Simulation summary

Within r²SCAN+SOC, a neutral La vacancy (next to 1 Ge and 5 Se) in La5GeSe4 in I4/m (30-atom cell, from the pure elements) (remark: doubtful: it includes the strain energy of another functional's geometry) is found to have a defect formation energy of 2.76 eV.

Within DFT (PBEsol), a neutral Y interstitial in Y2TaNbSi2 in P-4m2 (24-atom cell, from the pure elements) is found to have a defect formation energy of 3.57 eV.

A neutral arsenic vacancy defect (Vac_As) (next to 4 In) in AlAs2In3P2 in #156 (32-atom cell, from the pure elements) was studied in DFT (r2SCAN) (remark: doubtful), where its defect formation energy equals 2.57 eV.

Within DFT (LDA), a neutral rhodium-on-palladium antisite (Rh_Pd) in Pd3Rh in #221 (32-atom cell, Rh-rich) (remark: doubtful: it includes the strain energy of another functional's geometry) is found to have a defect formation energy of 0.27 eV.

Within r²SCAN+rVV10, a neutral ruthenium-on-tungsten antisite (Ru_W) in O5RuW in #51 (28-atom cell, from the pure elements) is found to have a defect formation energy of 5.74 eV.

A neutral indium-on-scandium antisite (In_Sc) in AlInSc in #187 (36-atom cell, from the pure elements) was studied in DFT (PBEsol), where its defect formation energy equals 1.92 eV.

Within MS2, a neutral lithium-on-scandium antisite (Li_Sc) in LiNiScSi in #216 (32-atom cell, from the pure elements) (remark: doubtful: it includes the strain energy of another functional's geometry) is found to have a defect formation energy of 1.50 eV.

The neutral boron interstitial (B_i) in CoFePt2 in #139 (32-atom cell, from the pure elements) was studied in SOGGA11 (remark: doubtful: it includes the strain energy of another functional's geometry), where its defect formation energy equals 0.72 eV.

Within DFT (r2SCAN), a neutral Pt vacancy in Cs2PtSSe in Imm2 (35-atom cell, from the pure elements) is found to have a defect formation energy of 2.63 eV.

The neutral carbon interstitial (C_i) in Pd3Pt4Ru in #139 (32-atom cell, from the pure elements) was studied in PET-MAD-S 1.6 (machine-learned potential), where its defect formation energy equals 1.07 eV.

The neutral strontium self-interstitial (Sr_i) in IrSr2Zn in #160 (28-atom cell, from the pure elements) was studied in SG4 (remark: doubtful: it includes the strain energy of another functional's geometry), where its defect formation energy equals 1.56 eV.

Within DFT (PBEsol), a neutral N vacancy (next to 3 Mo and 3 V) in TiV2MoN4 in P3m1 (32-atom cell, from the pure elements) is found to have a defect formation energy of 2.93 eV.

A neutral Fr vacancy in Fr4TiSe4 in I-42m (36-atom cell, from the pure elements) was studied in DFT (r2SCAN), where its defect formation energy equals 3.23 eV.

A neutral tellurium vacancy defect (Vac_Te) (next to 1 Pt and 2 Sn) in PtS6Sn3Te2 in #8 (24-atom cell, from the pure elements) was studied in DFT (LDA) (remark: doubtful: it includes the strain energy of another functional's geometry), where its defect formation energy equals 1.22 eV.

A neutral selenium vacancy defect (Vac_Se) (site 3 of 3) in Ba2Se3 in #36 (30-atom cell, Se-rich) was studied in hybrid DFT (HSE06), where its defect formation energy equals 0.36 eV.

Within hybrid DFT (HSE06), a neutral strontium vacancy defect (Vac_Sr) in NbO3Sr in #140 (40-atom cell, from the pure elements) (remark: doubtful: it includes the strain energy of another functional's geometry) is found to have a defect formation energy of 1.54 eV.

Within DFT (LDA), a neutral H vacancy in Rb2KCoH6 in Fm-3m (40-atom cell, from the pure elements) (remark: doubtful: it includes the strain energy of another functional's geometry) is found to have a defect formation energy of 1.70 eV.

The neutral thallium self-interstitial (Tl_i) in Au3O6Tl in #12 (30-atom cell, from the pure elements) was studied in HSE06+D3(BJ) (remark: doubtful: it includes the strain energy of another functional's geometry), where its defect formation energy equals 2.66 eV.

Within MS1, a neutral scandium vacancy defect (Vac_Sc) (4-fold site) in GeO8Sc4 in #12 (26-atom cell, from the pure elements) (remark: doubtful: it includes the strain energy of another functional's geometry) is found to have a defect formation energy of 11.80 eV.

Within DFT (PBEsol), the neutral hydrogen interstitial (H_i) in La3N3O4Si2 in #119 (48-atom cell, from the pure elements) (remark: doubtful: the cell isn't fully relaxed) is found to have a defect formation energy of 1.34 eV.

A neutral bismuth-on-hafnium antisite (Bi_Hf) in BiHf6Pt in #200 (32-atom cell, from the pure elements) was studied in rev-vdW-DF2 (remark: doubtful: it includes the strain energy of another functional's geometry), where its defect formation energy equals 1.14 eV.

A neutral lanthanum vacancy defect (Vac_La) in LaNRhSi in #129 (32-atom cell, from the pure elements) was studied in MACE-MPA-0 (machine-learned potential), where its defect formation energy equals 3.65 eV.

A neutral Ba-on-Zr antisite (site 2 of 3) in Ba2Zr6O13 in C2/m (42-atom cell, from the pure elements) was studied in r²SCAN+rVV10, where its defect formation energy equals -0.35 eV.

A neutral hafnium-on-zirconium antisite (Hf_Zr) (site 1 of 2) in C5Hf2MoZr2 in #160 (30-atom cell, from the pure elements) was studied in PET-OMAD-S (machine-learned potential) (remark: doubtful: the cells may differ in a second way, such as a distortion that only some of them made, so their differences needn't come from the stated change), where its defect formation energy equals -0.12 eV.

The neutral krypton interstitial (Kr_i) in CaCl6SbTl in #149 (27-atom cell, from the pure elements) was studied in MACE-MPA-0 (machine-learned potential), where its defect formation energy equals 1.00 eV.

A neutral antimony-on-gallium antisite (Sb_Ga) (site 2 of 6) in As4Ga6InSb3 in #1 (28-atom cell, from the pure elements) was studied in hybrid DFT (HSE06) (remark: doubtful: it includes the strain energy of another functional's geometry), where its defect formation energy equals 2.44 eV.

A neutral Mo vacancy (site 1 of 2) in VMo2TaS8 in Pmm2 (24-atom cell, from the pure elements) was studied in BEEF-vdW (remark: doubtful: it includes the strain energy of another functional's geometry), where its defect formation energy equals 4.75 eV.

Within r²SCAN+D3(BJ), a neutral indium vacancy defect (Vac_In) (site 2 of 2) in AlAs4In3 in #38 (32-atom cell, from the pure elements) is found to have a defect formation energy of 3.80 eV.

A neutral aluminum vacancy defect (Vac_Al) (9-fold site) in Al3Cu3Ir2 in #156 (32-atom cell, from the pure elements) was studied in vdW-DF-C09 (remark: doubtful: it includes the strain energy of another functional's geometry), where its defect formation energy equals 2.30 eV.

A neutral chromium vacancy defect (Vac_Cr) in CrMnSi2Y in #119 (25-atom cell, from the pure elements) was studied in DFT (r2SCAN), where its defect formation energy equals 1.57 eV.

Within PET-OMAD-S (machine-learned potential), a neutral vanadium vacancy defect (Va_V) (site 4 of 7) in V15W in #65 (32-atom cell, W-rich) is found to have a defect formation energy of 2.43 eV.

Within DFT (PBEsol), a neutral zirconium vacancy defect (Vac_Zr) (site 2 of 5) in HfMg3Zr12 in #123 (32-atom cell, from the pure elements) is found to have a defect formation energy of 2.35 eV.